Simulation summary

a free-standing (100) film of 6 cation layers cut from antipolar orthorhombic (Pbca) Hf0.5Zr0.5O2, indexed on a 10.0 × 5.2 × 5.1 Å cell, Hf and Zr in alternate planes, 1×2 cell, bare by one-shot HSE06 on r2SCAN+rVV10 orbitals and geometries (remark: not checked against measurements) -> surface energy per unit area (mean of both faces) 1.85 J/m2, energy with respect to the bulk monoclinic (P21/c) phase 564.6 meV per cation, bulk energy difference ΔE, parent phase minus monoclinic (P21/c) phase 54.8 meV per cation
slab model of the tetragonal HfO₂ (001) surface (P42/nmc, free-standing, 6 cation layers), orientation given for a 3.6 × 3.6 × 5.2 Å bulk cell, each surface carrying 2 adsorbed HCl per 25 Å² by LDA on r2SCAN+rVV10 geometries (remark: not checked against measurements) -> surface energy per unit area (mean of both faces, relative to the crystal and free HCl at 0 K) -0.48 J/m2, total energy referenced to the bulk monoclinic (P21/c) crystal and isolated HCl molecules at T = 0 K -11.9 meV per cation, bulk energy difference ΔE, parent phase minus monoclinic (P21/c) phase 114.6 meV per cation, adsorption energy per HCl relative to the bare film (negative if favorable) -1.766 eV
free-standing rock-salt (Fm-3m) MgO(100) slab with 8 cation layers, (2×2) surface cell of 35 Å², 4 HF adsorbed per side by LDA on r2SCAN+rVV10 geometries (remark: not checked against measurements; it may have no barrier to the lower form; only metastable) -> surface energy per unit area (mean of both faces, relative to the crystal and free HF at 0 K) -1.71 J/m2, energy relative to the bulk rock salt (Fm-3m) phase and free HF at 0 K -234.4 meV per cation, adsorption energy per HF relative to the bare film (negative if favorable) -1.591 eV
CuAl(111) surface [C2/m, No. 12], outer planes as cut: Cu2/Al/Al/Cu at depths of 0.0/0.3/0.4/1.1 Å, axes: 12.1 × 4.1 × 6.9 Å by r2SCAN+rVV10//rev-vdW-DF2 (remark: not checked against measurements) -> surface energy per unit area (at mid-range chemical potentials) 2.11 J/m2
unsupported 8-cation-layer ZrO₂ (011) slab cleaved from the antipolar Pbca phase, indices based on a 10.1 × 5.3 × 5.1 Å unit cell, bare surfaces by r2SCAN on r2SCAN+rVV10 geometries (remark: not checked against measurements) -> surface energy per unit area (mean of both faces) 1.71 J/m2, energy with respect to the bulk monoclinic (P21/c) phase 530.9 meV per cation, bulk energy difference ΔE, parent phase minus monoclinic (P21/c) phase 39.8 meV per cation, magnitude of the vacuum-level step across the film 0.01 eV
a free-standing (001) film of 6 cation layers cut from β (C2/m) Ga2O3, indexed on a 12.2 × 3.0 × 5.8 Å cell, 2×1 cell, with 4 H2O taken up on each face per 37 Å² cell by LDA on r2SCAN+rVV10 geometries (remark: the same calculation in r2SCAN+rVV10 missed its lab check) -> surface energy per unit area (mean of both faces, relative to the crystal and free H2O at 0 K) -1.32 J/m2, adsorption energy per H₂O relative to the bare film (negative if favorable) -1.753 eV
free-standing GeO₂ in the rutile structure (P42/mnm, (100) slab, thickness = 4 cation layers), zero adsorbate coverage by PBEsol on r2SCAN+rVV10 geometries (remark: not checked against measurements) -> surface energy per unit area (mean of both faces) 1.03 J/m2, energy with the rutile-structured bulk (P42/mnm) taken as zero 408.3 meV per cation, magnitude of the vacuum-level step across the film 0.00 eV
Rh₂Si(102) surface [Pnma, No. 62], outer planes as cut: Rh/Rh/Rh/Rh at depths of 0.0/0.4/0.6/0.7 Å, axes: 5.5 × 3.9 × 7.4 Å by rev-vdW-DF2 (remark: not checked against measurements) -> surface energy per unit area (at mid-range chemical potentials) 2.90 J/m2, surface energy per unit area (Si-poor limit) 2.68 J/m2, surface energy per unit area (Si-rich limit) 3.12 J/m2
Ti₅Si₃(10-10) surface [P6₃/mcm, No. 193], outer planes as cut: Ti2/Ti2Si2/Ti2/Ti2 at depths of 0.0/1.6/3.2/3.8 Å by RPBE//rev-vdW-DF2 (remark: not checked against measurements) -> surface energy per unit area (at mid-range chemical potentials) 2.52 J/m2
Ni2Si [Pnma], (111) surface, outer planes as cut: Ni/Ni/Si/Si at depths of 0.0/0.2/0.7/0.9 Å, axes: 5.0 × 3.7 × 7.0 Å by RPBE//rev-vdW-DF2 (remark: not checked against measurements) -> surface energy per unit area (at mid-range chemical potentials) 1.71 J/m2
freestanding TiO₂ thin film with (110) surfaces and 2 cation layers derived from the orthorhombic α-PbO₂-type structure (Pbcn), indices based on a 4.5 × 5.5 × 4.9 Å unit cell, bare surfaces by r2SCAN+rVV10 (remark: not checked against measurements) -> surface energy per unit area (mean of both faces) 1.23 J/m2, magnitude of the vacuum-level step across the film 0.00 eV
RhSi(102) surface [Pnma, No. 62], outer planes as cut: Rh/Si/RhSi/Si at depths of 0.0/0.6/0.9/1.3 Å, axes: 5.6 × 3.1 × 6.4 Å by RPBE//rev-vdW-DF2 (remark: not checked against measurements) -> surface energy per unit area 1.81 J/m2